Computed values

compound, space group, case, theory, remark, result
amorphous In-Zn oxide (In:Zn = 1:2), -, "In atom (bonded to 6 O; 3.90 Å from the defect) at interstitial H (charge -1; as H on metal; nearest metals Zn at 1.6 Å, In at 1.9 Å, Zn at 2.1 Å, Zn at 2.6 Å and Zn at 3.2 Å)", HSE06 on r2SCAN geometries, "such values missed their lab check, which had only other elements; a learned potential made the glass; usually not the lowest form at this charge", quadrupole coupling C_Q of ¹¹⁵In 176 MHz
clean Ru(0001), -, "band of the wag of CH2 bonded to C and three Ru (mixed with the twist of CH2 bonded to C and three Ru; antisymmetric deformation of CH3 bonded to C; one mode per cell) at the reacting site before the step Et* + H* → C2H6 (earlier: C2H6 dissociates at a bond to H), simulation cell of 1.0 nm²", r2SCAN+rVV10, not checked against measurements, "infrared intensity (per cell, field normal to the surface) 1.9 km/mol"
V atom occupying an Ni site in amorphous Ni55W45, -, site-averaged, RPBE on r2SCAN geometries, not checked against measurements; a learned potential made the glass; only 2 sites gave a value; sites were chosen for an easy hop of the host's atom, binding energy to a neighbouring Ni vacancy (positive if they attract) -0.08 eV
V_O + F near the Al2O3/Ge(001) interface, -, "0.4 Å inside the amorphous Al2O3 layer from interface 1, the top (001) Ge face", r2SCAN meta-GGA, one site in one model; shallow levels aren't counted; includes a wider rearrangement of the stack; its depth differs with its charge, stable charge with the Fermi level at the VBM of Ge 1 e; stable charge with the Fermi level at the CBM of Ge -1 e
monoclinic HfO2, P21/c, "C on O's site next to Ta on Hf's site, charge 0, spin 1/2, on the O site with 4 Hf at a mean 2.20 Å, about C1 symmetry, nucleus: O with 4 Hf at 2.14 to 2.23 Å, 2.75 Å from the atom with the most spin", HSE06 hybrid DFT, this charge is never the stable one, net p spin on the atom (in its PAW sphere) 0.013 electrons
an O vacancy near the interface of Al-doped HfO2/SiO2 on Si(001), -, "0.8 Å into the amorphous SiO2 from interface 2, the first interface of SiO2 with HfO2, total charge +1, reaction: among the atoms of Si-H-Si, a step that breaks Si-H, O-Si and Hf-O and forms Si-Si, O-Hf, O-Hf, O-H, O-Hf and O-Al", HSE06 hybrid DFT, one path at one site in one model; a more direct path may be much lower; an end point may not be fully relaxed; may include a change elsewhere in the stack; the products have a lower arrangement; not checked against measurements, reverse barrier 1.53 eV
"(0001)-oriented α-Al2O3 with a hydroxylated surface, 15.3 bridge-bonded OH per nm²", -, "reaction Cr(CO)6 → Cr(CO)5* + CO (neutral ligand's displacement), surface supercell of 1.37 nm²", HSE06-D3(BJ)//r2SCAN+rVV10, not checked against measurements; the saddle may be that of another motion, "activation barrier (from the adsorbed state) 1.56 eV; transition-state energy (relative to the separated reactants) 1.02 eV; reverse barrier (from the adsorbed products) 0.83 eV; overall barrier (largest rise from any state to a later one, desorption included) 1.56 eV"
"isolated Al(ads) on biaxially strained Ir(111) (ε = −3%, compressive)", -, -, RPBE, not checked against measurements, hopping diffusion barrier in the easiest direction 0.153 eV
luzonite Ga0.75Al0.25As, P-43m, "scandium dopant on a gallium site, chemically ordered alloy, elemental reservoirs (Δμ_i = 0 for all species)", rev-vdW-DF2 with HSE06 band edges, not checked against measurements, formation energy with Fermi level in mid gap -0.46 eV; most stable charge with Fermi level in mid gap 0.00 e
"amorphous multicomponent oxide with In, Ga and Zn cations in a mole ratio of 5:1:3", -, "In atom (bonded to 6 O at 2.18 to 2.36 Å), defect-free, melt-quenched sample 6", r2SCAN with semicore states, "such values missed their lab check, which had only other elements; a learned potential made the glass", quadrupole coupling C_Q of ¹¹⁵In -187 MHz
Ge (germanium), -, "phosphorus-vacancy pair (P_Ge–V_Ge), exp. lattice, q = -3, C3v", r2SCAN meta-GGA, -, "mean distance from P to 3 Ge neighbours (for the defect's P, 64-site cell, one k-point) 2.387 Å; net spin moment 0 μB"
GaAs (gallium(III) arsenide), -, "silicon-hydrogen pair (Si_Ga–H_i), charge +1, spin 1/2, about C3v symmetry, nucleus: Si with 1 H at 1.54 Å and 3 As at 2.36 Å, part of the defect, 3.4 Å from the atom with the most spin", r2SCAN on HSE06 geometries, this charge is never the stable one, net spin on the atom (in its Voronoi cell) 0.138 electrons
zinc-blende aluminium phosphide, F-43m, "tantalum dopant on an aluminum site, N_defect = 1e20 cm^-3, charge state +2, free-carrier scattering omitted", HSE06 (partly with r2SCAN force constants) + T-matrix and Boltzmann transport, "the same calculation in r2SCAN missed its lab check on dopants that give free carriers; from a small supercell, whose images affect the defect strongly", mean phonon-defect scattering rate from the mass change alone (1 THz) 1.6 ns⁻¹; mean phonon-defect scattering rate from the mass change alone (1.5 THz) 17 ns⁻¹; mean phonon-defect scattering rate from the mass change alone (2 THz) 260 ns⁻¹; mean phonon-defect scattering rate from the mass change alone (3 THz) 110 ns⁻¹; mean phonon-defect scattering rate from the mass change alone (4 THz) 65 ns⁻¹; mean phonon-defect scattering rate from the mass change alone (6 THz) 65 ns⁻¹
α-cristobalite SiO2(101) surface with 4.9 single silanol groups per nm², -, "band of the symmetric C-H stretch of CH3 bonded to two Al (one mode per cell) at the reacting site after the step O-SiMe3* + Al2Me6 → O-Al2Me5* + SiMe4 (earlier: SiMe3(NMe2) binds at O-H and loses NMe2 as HNMe2), simulation cell of 1.6 nm²", rev-vdW-DF2, not checked against measurements; the product may have lower forms, "infrared intensity (per cell, field normal to the surface) 1.6 km/mol"
cubic cerium dioxide, -, "scandium dopant on a cerium site, M_tot = 1 μ_B at q = 0, M_tot = 0 μ_B at q = -1", HISS + one-dimensional multiphonon theory with HSE06 coupling, "the carrier changes its orbital on the way; from an extrapolated curve; near or past the s-wave limit, so it only shows fast capture; such values missed their lab check badly, and real capture can be far faster", direct multiphonon capture cross-section at 300 K (hole capture at charge -1) 1e-13 cm²
diffusion of the pair of substitutional Sb and a vacancy on Si sites along the (211) twin boundary in C11b MoSi2, -, -, RPBE, not checked against measurements, migration barrier (along [1-20]) 2.00 eV; migration barrier (along [21-5]) 2.00 eV; migration barrier in the easiest direction minus the bulk's 1.11 eV
CF4 on clean Pd(111), -, "molecular adsorption, coverage 0.95 nm⁻²", r2SCAN+rVV10, this method missed its lab check, adsorption energy (negative if bound) -0.28 eV
amorphous ZrO2 sandwiched between TiN(001) electrodes with 5.2 additional O atoms/nm², -, "N on O's site (2.0 Å into the amorphous ZrO2 from the electrode's outer plane; nearest its centre are N at 0.0 Å, Ti at 1.8 Å and Zr at 2.1 Å) in a stack", PBEsol on r2SCAN geometries, atoms' shifts narrowly missed their lab check; one small model of the interface, initial-state Ti 2p binding-energy shift caused by the defect (mean over 2 atoms 3.5 Å from the defect's centre) -0.02 eV; initial-state O 1s binding-energy shift caused by the defect (one atom 3.5 Å from the defect's centre) -0.10 eV
amorphous Ga-Zn oxide (Ga:Zn = 1:5), -, "O atom (bonded to 1 Ga and 3 Zn; 3.18 Å from the defect) at interstitial H (charge -1; as H on metal; nearest metals Zn at 1.6 Å, Zn at 1.7 Å, Ga at 3.3 Å, Zn at 3.4 Å and Zn at 3.5 Å)", r2SCAN meta-GGA, such values missed their lab check; a learned potential made the glass; usually not the lowest form at this charge; includes a lasting rearrangement of the glass, quadrupole coupling C_Q of ¹⁷O 3.15 MHz; field-gradient asymmetry η 0.86
"Si(100)-(2×1), with one OH and one H on each dimer, and every OH on the same side of the row", -, "one impact of a neutral 25 eV Ar atom, incident along the normal, aimed at a point 0.1 Å from the highest Si atom, on a line that passes 0.97 Å from H 2.0 Å above the top and 0.73 Å from O 1.5 Å above the top, slab at 0 K, at the moment of the greatest force on the projectile", r2SCAN+rVV10 on r2SCAN geometries, "not checked against measurements; one trajectory, not a mean", potential energy (relative to the slab at rest and the projectile far away) 7.03 eV
NH2NH(a) → NH2(a) + NH(a) on the nickel (111) surface, -, -, harmonic transition-state theory on rev-vdW-DF2, this method missed its lab check on barriers, "log10 of the forward rate constant in s⁻¹ (200 °C) 7.6; log10 of the forward rate constant in s⁻¹ (300 °C) 8.7; log10 of the forward rate constant in s⁻¹ (400 °C) 9.4; log10 of the backward rate constant in s⁻¹ (300 °C, per site at unit coverages) -3.8"
the reaction CH3C(O)O* → CH2C(O)O* + H* on Rh(100), -, -, harmonic transition-state theory on r2SCAN+rVV10//rev-vdW-DF2, the same calculation in rev-vdW-DF2 missed its lab check on barriers, "log10 of the forward rate constant in s⁻¹ (200 °C) 7.9; log10 of the forward rate constant in s⁻¹ (300 °C) 8.5; log10 of the forward rate constant in s⁻¹ (400 °C) 8.9; log10 of the backward rate constant in s⁻¹ (300 °C, per site at unit coverages) 7.1"
O vacancy with 2 N in place of 2 O beside it near the interface of amorphous SiO2 on β-Ga2O3(-201), -, "at a depth of 1.0 Å inside the β-Ga2O3, measured from interface 1", HSE06 hybrid DFT, one site in one model; involves a charge at which two N have bonded as N2 or its anion; the defect moves or rebonds away from this site; this method missed its lab check, isotropic N-14 hyperfine coupling of the atom with the most spin (charge state +3) 25.2 MHz
SiC (silicon carbide), P63mc, "substitutional Si on the C site at the Si core of the 30° Shockley partial on the basal plane, 4H polytype, Burgers vector 1/3⟨1-100⟩, line along ⟨11-20⟩, glide plane (0001), core structure: glide set, with its core atoms paired along the line, one defect per 12.3 Å of line", r2SCAN meta-GGA, this method missed its lab check in Si, "binding energy to the dislocation (positive if they attract, Fermi level 0.44 eV above the valence band) 1.41 eV; binding energy to the dislocation (positive if they attract, Fermi level 2.44 eV above the valence band) 1.41 eV"
wurtzite AlN, P63mc, "Y on Al's site next to Zr on Al's site, charge 0, spin 1/2, about Cs symmetry, nucleus: Zr with 5 N at 2.05 to 2.72 Å, part of the defect and with the most spin", PBEsol on HSE06 geometries, "not checked against measurements; the sign means little, as η is near 1", quadrupole coupling eQVzz/h of ⁹¹Zr 12.4 MHz
one Pt atom filling a single Ni vacancy 5.0 Å beneath the Ni/Si-terminated (010) facet of NiSi, -, b < a < c setting, rev-vdW-DF2, this method missed its lab check on pure metals, "substitution energy (Pt taken from solid Pt, Ni returned to ferromagnetic solid Ni) -0.16 eV"
ordered Ga0.875Al0.125As, F-43m, "sodium interstitial, chemically ordered alloy, growth conditions giving the lowest formation energy, Δμ(Na) = -0.63 eV with respect to elemental Na", r2SCAN with HSE06 band edges + a hydrogenic model with r2SCAN's band mass, a lower state may be missing; not checked against measurements, formation energy with Fermi level at valence band top (charge 0) 1.97 eV
amorphous In-Ga oxide (In:Ga = 1:2), -, "In atom (bonded to 6 O; 3.19 Å from the defect) at an O vacancy holding two H (charge +2; as one H on metal and a hydroxyl; the missing O was bonded to 1 In and 2 Ga; nearest metals Ga at 1.9 Å, In at 2.2 Å, Ga at 2.5 Å, Ga at 2.8 Å and Ga at 3.6 Å)", HSE06 on r2SCAN geometries, "such values missed their lab check, which had only other elements; a learned potential made the glass", quadrupole coupling C_Q of ¹¹⁵In -268 MHz
"amorphous multicomponent oxide with In, Ga and Zn cations in a mole ratio of 2:3:1", -, "In atom (bonded to 4 O and 1 H; to 6 O without the defect; 1.99 Å from the defect) at an O vacancy holding two H (charge 0; as two H on metals; the missing O was bonded to 2 In and 1 Ga; nearest metals Ga at 1.8 Å, In at 2.1 Å, In at 2.5 Å, Ga at 3.0 Å and Zn at 3.0 Å)", HSE06 on r2SCAN geometries, "such values missed their lab check, which had only other elements; a learned potential made the glass", quadrupole coupling C_Q of ¹¹⁵In -135 MHz
uncovered (111) face of CoSi2 with a terminal silicon–cobalt–silicon trilayer, -, "I atom (in I2Si; bonded to Si, and to Co of the surface) of reacted SiI4 (split into I2Si (on Co and Si) and 2 × I (on Co and Si)), at a coverage of 0.91/nm²", RPBE ΔSCF on r2SCAN+rVV10 geometries, "its lab check passed, but had no case like this; other products may be lower", "core-level I 3d5/2 binding energy (from the Fermi level, calibrated to one measured line) 620.05 eV"
hafnon (hafnium orthosilicate), -, "silicon-vacancy pair (Si_Hf–V_Hf), charge -4, C2 symmetry, further mode above the host's phonon bands: the only one, largest on an O with 1 Si and 1 Hf as neighbours", r2SCAN meta-GGA, -, harmonic wavenumber 1142 cm-1
GaN (gallium(III) nitride), -, "iron-lithium pair (Fe_Ga–Li_Ga), charge 0, spin 5/2, about C1 symmetry, nucleus: Fe with 4 N at 1.85 to 1.95 Å, part of the defect and with the most spin", r2SCAN on HSE06 geometries, the ground state is unsure; may be spin-contaminated, net spin on the atom (in its Voronoi cell) 3.531 electrons